DFT results

| Compound | Symmetry | Theory | Remark | Result |
|---|---|---|---|---|
| MgZnTh2N4 | Pmm2 | PET-OMat-S+D3(BJ) (machine-learned potential) | - | incompressibility 107 GPa |
| Zr3PtGa5 | P-62m | PET-OMat-S (machine-learned potential) | - | modulus of rigidity (Hill average) 42.95 GPa; Hill-averaged Young's modulus 114.4 GPa; elastic constant C<sub>11</sub> 147.1 GPa; elastic constant C<sub>12</sub> 97.83 GPa; elastic constant C<sub>13</sub> 88.97 GPa; elastic constant C<sub>33</sub> 179.3 GPa |
| Zn<sub>3</sub>PbSSe<sub>3</sub> | Cm, #8 | r2SCAN meta-GGA | without LO-TO splitting | highest Γ-point phonon frequency 327 cm-1 |
| InGa3TeSe3 | Cm | HSE06+D3(BJ) | - | formation energy -0.54 eV/atom |